{"formula": "CdTe", "sg": "F-43m", "case": "Ag on Cd's site at the intrinsic stacking fault on (111), charge -1", "xc": "DFT (r2SCAN)", "remark": "not checked against measurements", "segregation energy (on the site nearest the fault plane, negative if bound, from the side of the polar fault on which the guest's energy is lower) [eV]": 0.022, "segregation energy (on the lowest site near the fault, negative if bound, from the side of the polar fault on which the guest's energy is lower) [eV]": 0.008}
{"formula": "alpha-molybdenum digermanide", "case": "relaxed using the r2SCAN functional, b the shortest axis and c the longest", "xc": "DFT-PBEsol", "ballistic conductance per area (across the (111) plane) [×10¹⁵ S/m²]": 0.103}
{"formula": "the aqueous conversion of [Sc(H2PO4)(H2O)5]²⁺ (octahedral, singlet, ligand bound by 1 phosphoryl O, protonated at phosphoryl O ×2) to [Sc(H2PO4)(H2O)7]²⁺ (dodecahedral, singlet, ligand bound by 1 phosphoryl O, protonated at phosphoryl O ×2)", "case": "balanced by liquid water; ligand, in any protonation state: phosphate", "xc": "PBE0-D3(BJ)/SMD//B3LYP-D4 with no outer waters", "remark": "not checked against measurements", "standard Gibbs energy change at 25 °C [kJ/mol]": 31.7}
{"formula": "amorphous SiO2 film surface with an areal OH density of 4.1/nm²", "case": "reaction O-H* + Hf(NEtMe)4 → O-Hf(NEtMe)3* + HNEtMe (Hf(NEtMe)4 = tetrakis(ethylmethylamido)hafnium) at a full inhibitor layer of acetic acid (bound by AcOH + OH* → C2H3O2* + H2O; 3.4 per nm²), less one molecule per cell,, 1.45 nm² supercell, gas pressure 10 Pa", "xc": "transition-state theory on rev-vdW-DF2//r2SCAN+rVV10", "remark": "not checked against measurements; from a constrained structure, not a true saddle; one patch of a glass that a learned potential made; the slab has a lower form; with estimated vibrations", "Arrhenius activation energy of the reaction from the adsorbed state (250 °C) [eV]": 0.10, "log10 of the rate constant of the reaction from the adsorbed state in s⁻¹ (250 °C)": 12.1, "log10 of the reverse rate constant in s⁻¹ (250 °C)": -0.3, "log10 of the reaction probability per collision (250 °C)": -6.1}
{"formula": "wurtzite AlN with Zn on 8.33% of the cation sites and Hf on 8.33% of the cation sites", "case": "stress-free, one quasi-random Al40Zn4Hf4N48 cell", "xc": "DFT-PBEsol", "remark": "the same calculation in r2SCAN+rVV10 missed its lab check", "optical permittivity perpendicular to c": 5.02, "optical permittivity along c": 5.36}
{"formula": "Sn substituting for Al at the Σ5 (310)[001] symmetric tilt grain boundary in θ-CuAl2", "case": "one solute atom per 0.91 nm²", "xc": "DFT-PBEsol", "remark": "not checked against measurements", "Rice-Wang change in the work of separation per solute atom (negative if embrittling) (solute at its most stable site on either fracture surface) [eV]": -0.79}
{"formula": "gaseous Ta(O)H(OiPr)2", "case": "name: hydridodiisopropoxooxotantalum", "xc": "ωB97X-D3(BJ)", "shortest Ta-O distance (center to ligand) [Å]": 1.723, "longest Ta-O distance (center to ligand) [Å]": 1.885, "Ta-H distance (center to ligand) [Å]": 1.797, "smallest H-Ta-O angle [degrees]": 106, "largest H-Ta-O angle [degrees]": 109, "smallest O-Ta-O angle [degrees]": 110}
{"formula": "gas-phase dissociative electron attachment e⁻ + GeMe3Et → GeMe3⁻ + C2H5", "xc": "r2SCAN-D4//ωB97X-D3(BJ)", "remark": "not checked against measurements", "thermochemical threshold energy at 0 K [eV]": 1.84}
{"formula": "isolated Ru adatom at the B-type step (triangular microfacet) on Ir(111)", "xc": "transition-state theory on PBEsol with r2SCAN+rVV10's prefactor", "remark": "the same calculation in r2SCAN+rVV10 missed its lab check on barriers; functionals disagree on its spin; the prefactor is assumed, and may be tenfold off", "rate per path of descending the step by exchange (25 °C) [s⁻¹]": 370000, "rate per path of descending the step by exchange (100 °C) [s⁻¹]": 8.6e+06, "rate per path of descending the step by exchange (250 °C) [s⁻¹]": 3.1e+08, "rate per path of descending the step by exchange (400 °C) [s⁻¹]": 2.2e+09}
{"formula": "indium zinc oxide (amorphous, 1 In per 2 Zn)", "case": "Zn atom (bonded to 5 O at 1.94 to 2.22 Å), undefected host, quenched structure no. 1", "xc": "DFT (r2SCAN)", "remark": "such values missed their lab check; a learned potential made the glass", "quadrupole coupling C_Q of ⁶⁷Zn [MHz]": -29.0, "field-gradient asymmetry η": 0.86}
{"formula": "O vacancy in a stack of amorphous HfO2 and amorphous SiO2 between TiN(001) electrodes with 1.7 more O per nm²", "case": "4.1 Å from the electrode's outer plane at interface 2 (with the amorphous SiO2), in the amorphous SiO2, at a site bonded to 2 Si, 8.6×10¹³ per cm²", "xc": "LAK", "remark": "one site in one model; not checked against measurements", "formation energy at the electrode's Fermi level (against O2 molecules) [eV]": 5.69, "scavenging energy to move this site's O into the electrode (negative if favourable) (between the electrode's inner atoms) [eV]": 7.43, "scavenging energy to move this site's O into the electrode (negative if favourable) (in a vacancy of N that the electrode already has) [eV]": 1.21, "energy to move this site's O to the nearer interface (negative if favourable) [eV]": 2.93}
{"formula": "bare (0001) surface of α-Al2O3", "case": "surface Al atom (bonded to 3 O, and to N of the adsorbate; 0.4 Å above the adsorbate-free surface's top heavy atom) beside intact adsorbed trisilylamine, adsorbate coverage of 0.73 per nm²", "xc": "r2SCAN+rVV10", "remark": "at best metastable, as a reacted form is lower", "shortest bond length Al-O [Å]": 1.70, "longest bond length Al-O [Å]": 1.85, "bond length Al-N (to the adsorbate) [Å]": 1.89}
{"formula": "cubic AlIr", "sg": "Pm-3m", "case": "P at a vacancy trap on the Al sublattice", "xc": "RPBE on rescaled r2SCAN geometries", "remark": "not checked against measurements; the real crystal is probably full of vacancies, unlike this ideal one; the small cell strains the interstitial, raising its energy", "log10 of the vacancies per host atom needed to trap half of the P (100 °C)": -54.8, "log10 of the vacancies per host atom needed to trap half of the P (400 °C)": -30.6, "log10 of the vacancies per host atom needed to trap half of the P (800 °C)": -19.4}
{"formula": "gas-phase dissociative electron attachment e⁻ + tBu-amd → (CH3)3CNCNC(CH3)3 + CH3⁻", "case": "parent molecule: the neutral radical of the N,N'-di-tert-butylacetamidinato ligand", "xc": "ωB97M-V//ωB97X-D3(BJ)", "remark": "not checked against measurements", "thermochemical threshold energy at 0 K [eV]": 0.60}
{"formula": "pair of neutral B and Br atoms in vacuum", "case": "lowest-energy state found, with respect to the isolated atoms", "xc": "scalar-relativistic MP2", "remark": "not checked against measurements", "interaction energy (1.5 Å apart) [eV]": -2.317, "interaction energy (1.6 Å apart) [eV]": -3.637}
{"formula": "diamond cubic silicon", "sg": "Fd-3m", "case": "V_Si–Li_i center, charge +1, spin 1, about Cs symmetry, nucleus: Si with 4 Si at 2.36 to 2.37 Å, 3.68 Å from the atom with the most spin, mean of 2 alike", "xc": "r2SCAN on HSE06 geometries", "net spin on the atom (in its Voronoi cell) [electrons]": 0.036}